PbCdF6 (space group R-3) by DFT (r2SCAN) -> bulk modulus B 19 GPa